DFT results

- wurtzite GaN (P63mc), Mn on Ga's site next to P on N's site, charge +2, spin 1, about C3v symmetry: r2SCAN on HSE06 geometries net spin on all the Ga atoms 0.11 electrons, net spin on all the Mn atoms 2.05 electrons, net spin on all the N atoms -0.11 electrons, net spin on all the P atoms -0.05 electrons
- a-InGaZnO (In:Ga:Zn = 3:2:1), In atom (neighbours O at 2.08, 2.09, 2.14 and 2.15 Å; nearest metal Ga at 3.04 Å; 1.94 Å from the defect) at an O vacancy with one H 3.3 Å away (charge 0; as H on metal; the missing O was bonded to 1 Ga and 3 Zn; the metals nearest to the vacant site are Ga at 1.7 Å, In at 1.9 Å, Zn at 2.2 Å, Ga at 3.3 Å and In at 3.8 Å): LAK on r2SCAN geometries (remark: a learned potential made the glass; this form is never the stable one in HSE06) net s spin on the atom (in its PAW sphere) 0.052 electrons, net p spin on the atom (in its PAW sphere) 0.056 electrons, net d spin on the atom (in its PAW sphere) 0.011 electrons
- MoC (No. 187), osmium impurity atoms dissolved, rich limits from the elemental reference phases or the onset of spontaneous vacancy formation, neglecting secondary compound phases: optB86b-vdW on r2SCAN geometries (remark: the same calculation in r2SCAN missed its lab check; this route is in doubt) equilibrium activation energy of diffusion by C vacancies, from its most stable site (Mo-rich) 9.55 eV, equilibrium activation energy of diffusion by C vacancies, from its most stable site (C-rich) 10.90 eV
- SiO₂(101) (α-cristobalite, 4.9 single silanols/nm²), band of the O-H stretch of weakly hydrogen-bonded OH bonded to Si (2 modes per cell) at the reacting site after the step O-SiMe3* + HfCl4 → O-HfCl3* + SiMe3Cl (earlier: SiMe3(NMe2) binds at O-H and loses NMe2 as HNMe2), cell covering 1.6 square nanometres: DFT (PBEsol) (remark: not checked against measurements; the product may have lower forms) infrared intensity (per cell, field normal to the surface) 140 km/mol
- H-covered 4H-SiC(0001) with one adatom bound to each topmost Si, etch step (*C)3Si• + CH2F2(g) → (*C)3SiF + CH2F(g) (the dangling bond taking F from CH2F2), computational cell spanning 0.98 nm² in the surface plane: transition-state theory on rev-vdW-DF2//r2SCAN+rVV10 (remark: r2SCAN+rVV10 missed its lab check on barriers; on the hexagonally stacked one of this polytype's two terraces; semilocal DFT tends to lower or remove radicals' barriers) log10 of the rate of crossing the barrier in s⁻¹ (from the gas at 1 Torr, per free site, 25 °C) -5.4, log10 of the rate of crossing the barrier in s⁻¹ (from the gas at 1 Torr, per free site, 250 °C) -1.8, log10 of the rate of crossing the barrier in s⁻¹ (from the gas at 1 Torr, per free site, 600 °C) 0.4, log10 of the rate constant of crossing the barrier in s⁻¹ (from the adsorbed state, 25 °C) 2.8
- pristine Rh(111), Cl atom (bonded to Mo) of intact adsorbed MoCl5, adsorbate coverage of 1.01 per nm²: RPBE ΔSCF on r2SCAN+rVV10 geometries (remark: its lab check passed, but had no case like this; includes a rearrangement of the slab; a charge-transfer final state, so the main line may lie higher) core-level Cl 2p3/2 binding energy (from the Fermi level, calibrated to one measured line) 197.41 eV
- Ru₂Al₃ (No. 139), unsupported 1.31-nm-thick nanosheet with (110) faces, made, 6 atomic layers thick, [1-10] transport direction, T = 300 K: r2SCAN meta-GGA (remark: not checked against measurements) ballistic conductance per width 8.36 G₀/nm, ballistic conductance per cross-sectional area 0.496 ×10¹⁵ S/m², ratio to the bulk's ballistic conductance per area 0.966, ratio to the bulk's conductivity (at the same constant relaxation time) 0.633
- Si₃Ge (space group P-4m2) in which O replaces 6.25% of the Ge atoms (7.5×10²⁰ cm⁻³), ordered alloy, periodic array of neutral dopants, at the undoped r2SCAN lattice, site symmetry mm2, no spin-orbit coupling: HSE06 on r2SCAN geometries (remark: not checked against measurements) shift on doping of the lowest level into which the valence band edge splits -0.178 eV, spectral weight of the lowest level into which the valence band edge splits 76 %, shift on doping of the second-lowest level into which the valence band edge splits 0.929 eV, spectral weight of the second-lowest level into which the valence band edge splits 15 %
- Ir impurity at the Σ9 (114)[1-10] symmetric tilt grain boundary in body-centered cubic Mo, 1 solute atom per 0.84 nm²: r2SCAN meta-GGA (remark: not checked against measurements) free-surface segregation energy from a substitutional site in bulk Mo (negative if bound) (solute at its most stable site on either fracture surface) -1.22 eV
- SiH4 adsorbed on Si-terminated TaSi2(10-12) precovered with 15.7 F per nm², 1.53 nm² cell: rev-vdW-DF2 (remark: this method missed its lab check on clean surfaces; the surface itself rearranges; the layer rearranges into a lower form than its reference; an adsorbed state may be short-lived; it may split as it lands; the layer has a lower arrangement that the search missed; the search may have missed a lower arrangement of the layer; may include a further rebuilding of the surface; the clean surface was searched harder than the layer; it binds differently on the clean surface) change in adsorption energy from the clean surface (positive if weaker) 0.55 eV
- ligand redistribution Ti(CH₃)Cl₃(g) + SiH₂I₂(g) → Ti(CH₃)Cl₂I(g) + SiH₂ClI(g): transition-state theory with Eckart tunneling on ωB97M-V//ωB97X-D3(BJ) (remark: not checked against measurements) log10 of the reaction probability per collision (100 °C, high-pressure limit) -19.6, log10 of the reaction probability per collision (200 °C, high-pressure limit) -16.7, log10 of the reaction probability per collision (300 °C, high-pressure limit) -14.8, log10 of the reaction probability per collision (400 °C, high-pressure limit) -13.5
- MgO (No. 225), Hf_Mg, charge state +1, 1 unpaired electron, free-carrier scattering neglected: PBEsol (partly with r2SCAN force constants) + T-matrix and Boltzmann transport (remark: the same calculation in r2SCAN missed its lab check on dopants that give free carriers; the defect's scattering is probably a little low; leaves out scattering by the defect's spin or reorientation; the force constants are rough; sensitive to a small gap between the defect's levels) lattice thermal conductivity at 300 K (1e17 defects/cm³) 54.2 W/(m K), lattice thermal conductivity at 300 K (1e18 defects/cm³) 53.5 W/(m K), lattice thermal conductivity at 300 K (1e19 defects/cm³) 48.6 W/(m K), lattice thermal conductivity at 300 K (1e20 defects/cm³) 31.7 W/(m K), lattice thermal conductivity at 300 K (1e21 defects/cm³) 10.5 W/(m K)
- amorphous SiOₓ with x = 1.75 (modelled as Si40O70), one He atom, at one cell's lowest site, centred 3.16 Å from the nearest atom of the undisturbed glass, closest contact He to O 3.15 Å: r2SCAN on r2SCAN+rVV10 geometries (remark: not checked against measurements; the glass is a bond-switching model) solution energy (from the free gas, negative if bound) 0.00 eV
- tetragonal BaTiO3 (P4mm), C on O's site, on the 2c site with 2 Ti neighbours at a mean 1.99 Å: DD-RSH-CAM (remark: the perfect host is probably unstable at 0 K; a further charge may be stable) highest stable charge 6 e
- Pb₂ZrTiO₆ (No. 160), vanadium substituting for Ti: HSE06 hybrid DFT (remark: this method missed its lab check on levels) zero phonon line (hole capture at charge -1) 2.22 eV, relaxation energy (hole capture at charge -1) 1.18 eV, mean phonon energy (hole capture at charge -1) 68 meV, classical barrier to nonradiative capture (hole capture at charge -1) 0.23 eV, emission peak if radiative (hole capture at charge -1) 1.04 eV, emission width at 300 K (hole capture at charge -1) 0.72 eV
- clean Ge(001)-2×1, reaction SnH4(g) → SnH3* + H* (dissociative adsorption) at the two atoms of one dimer (bare Ge and bare Ge), 2.56 nm² cell: r2SCAN+rVV10 (remark: not checked against measurements) adsorption energy before reaction (negative if bound) -0.54 eV, reaction energy (from the separated reactants to the product) -1.91 eV
- HfO₂ (No. 29), Coᵢ: r2SCAN meta-GGA Bader charge of the Co atom (defect charge -3) -0.50 e
- a-InGaZnO (In:Ga:Zn = 3:1:2), O atom (bonded to 3 In and 1 Zn; 3.99 Å from the defect) at interstitial H (charge -1; as H on metal; nearest metals In at 1.8 Å, Zn at 2.0 Å, Ga at 2.7 Å, In at 2.8 Å and Zn at 2.9 Å): HSE06 on r2SCAN geometries (remark: such values missed their lab check; a learned potential made the glass; usually not the lowest form at this charge; includes a lasting rearrangement of the glass) quadrupole coupling C_Q of ¹⁷O -1.81 MHz
- Ir (No. 225), brittle cleavage along a (111) sheet of Ga solutes occupying Ir lattice sites, 3.91 Ga atoms/nm² (1 per 4 primitive surface cells), charge-neutral supercell, cleaved between atomic layers 2.22 Å apart: PBEsol on rescaled r2SCAN geometries (remark: not checked against measurements) change in the rigid work of separation per Ga atom (from the pure crystal's) -0.51 eV, peak traction (in rigid separation, estimated at r2SCAN's peak opening) 40.9 GPa, relative change in the peak traction (from the pure crystal's, estimated at r2SCAN's peak opening) -8.6 %
- reaction Ni(EtCp)2(g) + 14 H2O2(g) → Ni(s) + 14 CO2(g) + 23 H2(g): rev-vdW-DF2 (remark: this method missed its lab check, putting depositions too far uphill) electronic reaction energy -35.52 eV, reaction free energy with each gas at 1 bar (200 °C) -52.03 eV, reaction free energy with each gas at 1 bar (300 °C) -54.56 eV, reaction free energy with each gas at 1 bar (400 °C) -57.12 eV
- amorphous Ga-Zn oxide (Ga:Zn = 1:1), O atom (bonded to 2 Ga and 1 Zn at 1.84 to 1.98 Å), defect-free, quenched sample 3: LAK on r2SCAN geometries (remark: such values missed their lab check; a learned potential made the glass) quadrupole coupling C_Q of ¹⁷O 4.02 MHz
- gas-phase dissociative electron attachment e⁻ + HfCl₃(hmds) → HfCl₃ + hmds⁻, hmds: bis(trimethylsilyl)amido: PBE0-D3(BJ)//ωB97X-D3(BJ) (remark: not checked against measurements) thermochemical threshold energy at 0 K 2.50 eV
- hydroxylated m-ZrO₂(001) with 7.5 bridging OH/nm², band of the bend of OH bonded to two Zr (the highest in wavenumber of 4 such; one mode per cell) at the reacting site after the step O-H* + HfCl4 → O-HfCl3* + HCl, cell covering 1.1 square nanometres: r2SCAN+rVV10 (remark: not checked against measurements; the product may have lower forms) infrared intensity (per cell, field normal to the surface) 0.5 km/mol
- Pt_Ru in a-Ru₇₀Ta₃₀, averaged over sites: r2SCAN meta-GGA (remark: a learned potential made the glass) Bader charge of Pt -0.99 e, Bader volume of Pt 17.7 Å³, magnetic moment of Pt 0 μB, distance from Pt to its nearest atom 2.56 Å